Computed values

A W atom (bonded to 6 F, and to O of the surface) of intact adsorbed WF6 on bare monoclinic HfO2(001) (coverage 0.95 per nm²) was studied in PBEsol ΔSCF on r2SCAN+rVV10 geometries (remark: not checked against measurements; the surface is metastable, as it has a lower form; at best metastable, as a reacted form is lower; a bond of the surface opens; less sure, as electrons probably drifted into a level that the hole pulls down; less sure for a transition metal in a compound), where its ΔBE(W 4f7/2) vs. gas-phase WF6 (reference W bonded to 6 F) equals -2.47 eV. Within optB88-vdW//rev-vdW-DF2, HCOOH* → HCO* + OH* on PF3/Rh(111) (PF3 precoverage = 3.0 nm⁻²) (slab area 1.01 × 10⁻¹⁴ cm² per cell) (remark: not checked against measurements) is found to have a reaction energy at infinite separation of the adsorbed species of 0.06 eV.